Relaxed structures from a DFT study of SiH3SiHSiH3 adsorbed on Ru/Si-terminated CsCl-type RuSi(110) precovered with 12.3 O per nm²

They can include metastable forms and reference structures, such as a clean host or a free molecule. Learned potentials proposed many of the starting structures, and made any amorphous part.

A slab (H7O12Ru32Si35), relaxed in rev-vdW-DF2 with the first 32 atoms held:
86
Lattice="10.1525 0 0 -3.3842 9.5719 0 0 0 25" pbc="T T F"
Ru 0.846 1.196 6
Si 3.384 1.196 6
Ru 5.922 1.196 6
Si 8.46 1.196 6
Si 0 3.59 6
Ru 2.538 3.59 6
Si 5.076 3.59 6
Ru 7.614 3.59 6
Ru -0.846 5.982 6
Si 1.692 5.982 6
Ru 4.23 5.982 6
Si 6.768 5.982 6
Si -1.692 8.375 6
Ru 0.846 8.375 6
Si 3.384 8.375 6
Ru 5.922 8.375 6
Si 0 0 8.072
Ru 2.538 0 8.072
Si 5.076 0 8.072
Ru 7.614 0 8.072
Ru -0.846 2.393 8.072
Si 1.692 2.393 8.072
Ru 4.23 2.393 8.072
Si 6.768 2.393 8.072
Si -1.692 4.786 8.072
Ru 0.846 4.786 8.072
Si 3.384 4.786 8.072
Ru 5.922 4.786 8.072
Ru -2.538 7.179 8.072
Si 0 7.179 8.072
Ru 2.538 7.179 8.072
Si 5.076 7.179 8.072
Ru 0.855 1.202 10.028
Ru 4.24 6.009 10.045
Ru 0.847 8.381 10.022
Ru 5.936 1.183 10.146
Si 8.505 1.153 10.063
Si 0.044 3.583 10.11
Ru 2.496 3.629 10.057
Si 4.976 3.62 10.061
Ru 7.661 3.57 10.078
Ru -0.857 6.009 10.087
Si 6.738 6.04 10.111
Si 3.412 8.338 10.14
Ru 5.957 8.368 10.052
Si 3.306 1.208 10.193
Si -1.729 8.423 10.224
Si 1.74 5.966 10.349
Ru 5.912 4.705 12.004
Si 0.075 7.194 12.029
Ru -0.795 2.261 12.056
Ru 4.182 2.406 12.096
Ru -0.708 9.475 12.147
Ru 4.254 9.564 12.131
Ru 2.493 7.504 12.193
Si 8.251 4.423 12.304
Ru 0.468 4.739 12.291
Ru -2.441 7.1 12.261
Si 5.012 0.138 12.397
Si 6.687 2.176 12.507
O 5.898 6.444 13.027
O 9.358 0.53 13.08
O 4.374 4.15 13.117
O 0.74 2.863 13.201
O 2.16 5.677 13.365
O 7.481 3.324 13.498
O 5.723 1.234 13.594
Si 2.198 2.196 13.618
O 3.926 8.146 13.599
Si -2.978 9.071 13.634
H -1.917 6.914 13.952
O 1.615 0.621 14.167
Si 3.303 4.824 14.158
Si -0.751 5.784 14.217
Si 5.083 7.177 14.234
O 2.642 3.412 14.771
O 6.255 8.22 14.828
O 4.24 5.947 15.001
H 1.52 8.13 15.032
Si 0.583 7.145 15.635
H 6.781 4.671 15.801
Si 8.262 4.578 15.938
H 8.736 3.166 15.983
H 1.344 6.161 16.467
H -0.406 7.854 16.503
H -1.49 5.261 17.208

A slab (H7O12Ru32Si35), relaxed in rev-vdW-DF2 with the first 32 atoms held:
86
Lattice="10.1525 0 0 -3.3842 9.5719 0 0 0 25" pbc="T T F"
Ru 0.846 1.196 6
Si 3.384 1.196 6
Ru 5.922 1.196 6
Si 8.46 1.196 6
Si 0 3.59 6
Ru 2.538 3.59 6
Si 5.076 3.59 6
Ru 7.614 3.59 6
Ru -0.846 5.982 6
Si 1.692 5.982 6
Ru 4.23 5.982 6
Si 6.768 5.982 6
Si -1.692 8.375 6
Ru 0.846 8.375 6
Si 3.384 8.375 6
Ru 5.922 8.375 6
Si 0 0 8.072
Ru 2.538 0 8.072
Si 5.076 0 8.072
Ru 7.614 0 8.072
Ru -0.846 2.393 8.072
Si 1.692 2.393 8.072
Ru 4.23 2.393 8.072
Si 6.768 2.393 8.072
Si -1.692 4.786 8.072
Ru 0.846 4.786 8.072
Si 3.384 4.786 8.072
Ru 5.922 4.786 8.072
Ru -2.538 7.179 8.072
Si 0 7.179 8.072
Ru 2.538 7.179 8.072
Si 5.076 7.179 8.072
Ru 0.848 1.197 10.043
Ru 2.485 3.612 10.048
Si 4.992 3.628 10.042
Ru 4.223 5.996 10.03
Ru 0.852 8.347 10.012
Si 3.317 1.205 10.103
Ru 5.957 1.185 10.128
Si 8.521 1.175 10.067
Ru 7.688 3.584 10.079
Ru -0.903 6.021 10.115
Si 3.405 8.327 10.078
Ru 5.95 8.366 10.056
Si 0.04 3.569 10.17
Si 1.711 5.949 10.341
Si 6.726 6.066 10.263
Si -1.762 8.386 10.312
Ru 4.227 2.378 12.042
Ru 5.836 4.678 11.974
Si 0.06 7.248 12.049
Ru 9.297 2.339 12.121
Ru -0.633 9.539 12.124
Ru 4.324 9.554 12.056
Ru 2.53 7.455 12.156
Si 5.174 0.111 12.324
Si 8.16 4.616 12.288
Ru 0.421 4.808 12.337
Si 6.709 2.269 12.45
Ru -2.478 7.063 12.489
O 9.336 0.576 13.089
O 4.209 4.102 13.068
O 4.267 7.866 13.142
O 2.884 1.621 13.35
O 0.554 3.023 13.418
O 5.936 1.148 13.535
O 7.322 3.511 13.474
O 2.117 5.75 13.456
Si 5.475 6.981 13.889
Si -3.014 9.246 13.906
Si 3.302 4.875 14.175
Si -0.763 5.92 14.228
H -2.193 6.811 14.154
Si 1.74 2.305 14.281
O 4.461 5.925 14.792
O 1.033 0.914 14.893
O 6.177 8.211 14.85
H 1.439 8.344 14.937
O 2.522 3.614 15.007
Si 0.558 7.34 15.597
H 8.916 3.099 15.79
Si 8.49 4.518 15.947
H 7.006 4.652 16.002
H 1.38 6.425 16.445
H -0.436 8.05 16.463
H -1.081 5.053 17.22

A slab (H7O12Ru32Si35), relaxed in rev-vdW-DF2 with the first 32 atoms held:
86
Lattice="10.1525 0 0 -3.3842 9.5719 0 0 0 25" pbc="T T F"
Ru 0.846 1.196 6
Si 3.384 1.196 6
Ru 5.922 1.196 6
Si 8.46 1.196 6
Si 0 3.59 6
Ru 2.538 3.59 6
Si 5.076 3.59 6
Ru 7.614 3.59 6
Ru -0.846 5.982 6
Si 1.692 5.982 6
Ru 4.23 5.982 6
Si 6.768 5.982 6
Si -1.692 8.375 6
Ru 0.846 8.375 6
Si 3.384 8.375 6
Ru 5.922 8.375 6
Si 0 0 8.072
Ru 2.538 0 8.072
Si 5.076 0 8.072
Ru 7.614 0 8.072
Ru -0.846 2.393 8.072
Si 1.692 2.393 8.072
Ru 4.23 2.393 8.072
Si 6.768 2.393 8.072
Si -1.692 4.786 8.072
Ru 0.846 4.786 8.072
Si 3.384 4.786 8.072
Ru 5.922 4.786 8.072
Ru -2.538 7.179 8.072
Si 0 7.179 8.072
Ru 2.538 7.179 8.072
Si 5.076 7.179 8.072
Ru 0.843 1.241 10.039
Ru 2.633 3.57 10.034
Ru 5.849 8.38 10.03
Ru 5.994 1.248 10.086
Si 8.512 1.201 10.138
Ru 7.618 3.597 10.069
Si 6.731 5.906 10.066
Ru -0.866 6.038 10.085
Ru 4.251 5.981 10.121
Si -1.757 8.423 10.078
Si 3.34 8.44 10.144
Si 5.098 3.545 10.187
Si -0.049 3.602 10.161
Ru 0.922 8.436 10.184
Si 3.448 1.254 10.331
Si 1.594 5.914 10.258
Ru 7.498 7.115 11.905
Si 3.364 4.807 11.994
Si 4.813 7.422 11.983
Ru 9.199 2.41 12.146
Ru 1.022 4.331 12.149
Ru -1.048 9.441 12.054
Ru 7.727 0.119 12.187
Si 6.1 2.333 12.246
Ru 5.847 4.715 12.269
Ru 2.388 6.852 12.354
Si 1.291 1.918 12.576
O -0.859 6.172 12.557
Si 1.235 9.419 12.621
Ru 3.412 2.722 12.837
O 2.693 8.795 13.042
O 7.46 1.984 13.136
O 5.78 6.647 13.071
O 4.974 1.396 13.233
O -2.544 8.661 13.258
Si 9.729 0.067 13.579
O -0.44 3.871 13.587
Si 0.362 6.93 13.6
O 0.181 8.604 13.75
Si -1.378 5.155 13.898
O 0.331 1.474 13.965
O 7.237 4.814 13.983
H 3.21 6.595 13.972
O 5.006 9.169 14.258
Si 4.704 4.005 14.45
O -0.464 6.181 14.87
Si 2.682 2.528 15.178
H 5.742 3.284 15.233
Si 3.827 6.015 15.292
H 1.442 3.26 15.541
H 2.696 1.096 15.597
H 4.76 7.035 15.83
H 3.688 3.156 16.155
H 2.626 5.838 16.161

A slab (O12Ru32Si32), relaxed in rev-vdW-DF2 with the first 32 atoms held:
76
Lattice="10.1525 0 0 -3.3842 9.5719 0 0 0 25" pbc="T T F"
Ru 0.846 1.196 6
Si 3.384 1.196 6
Ru 5.922 1.196 6
Si 8.46 1.196 6
Si 0 3.59 6
Ru 2.538 3.59 6
Si 5.076 3.59 6
Ru 7.614 3.59 6
Ru -0.846 5.982 6
Si 1.692 5.982 6
Ru 4.23 5.982 6
Si 6.768 5.982 6
Si -1.692 8.375 6
Ru 0.846 8.375 6
Si 3.384 8.375 6
Ru 5.922 8.375 6
Si 0 0 8.072
Ru 2.538 0 8.072
Si 5.076 0 8.072
Ru 7.614 0 8.072
Ru -0.846 2.393 8.072
Si 1.692 2.393 8.072
Ru 4.23 2.393 8.072
Si 6.768 2.393 8.072
Si -1.692 4.786 8.072
Ru 0.846 4.786 8.072
Si 3.384 4.786 8.072
Ru 5.922 4.786 8.072
Ru -2.538 7.179 8.072
Si 0 7.179 8.072
Ru 2.538 7.179 8.072
Si 5.076 7.179 8.072
Ru 0.852 1.188 10.031
Ru 2.517 3.597 10.044
Ru -0.848 5.998 10.036
Ru 0.842 8.375 10.03
Ru 5.925 8.372 10.046
Ru 5.931 1.178 10.118
Si 8.503 1.159 10.065
Si 0.04 3.588 10.094
Si 4.991 3.625 10.053
Ru 7.652 3.561 10.123
Ru 4.222 6.004 10.053
Si 6.746 6.044 10.098
Si 3.312 1.194 10.215
Si 3.404 8.343 10.152
Si -1.713 8.421 10.231
Si 1.723 5.989 10.308
Ru 5.95 4.745 12.011
Ru 7.664 0.031 12.114
Ru -0.776 2.299 12.063
Ru 4.201 2.449 12.078
Si 0.029 7.143 12.069
Ru 0.571 4.725 12.172
Ru -2.414 7.055 12.169
Ru 2.456 7.533 12.219
Ru -0.656 9.471 12.183
Si 5.119 0.261 12.398
Si 8.378 4.609 12.365
Si 6.846 2.397 12.49
O 9.409 0.535 13.04
O 4.296 4.254 13.009
O 0.788 2.909 13.161
O 6.129 6.335 13.222
O 2.073 5.727 13.438
O 5.901 1.397 13.541
O 7.6 3.552 13.55
O 4.047 8.079 13.468
Si 2.232 2.221 13.613
Si -2.919 9.074 13.616
Si 3.284 4.877 14.144
O 1.639 0.667 14.163
Si 5.166 7.17 14.242
O 2.686 3.434 14.751
O 6.297 8.264 14.817
O 4.25 5.976 14.983
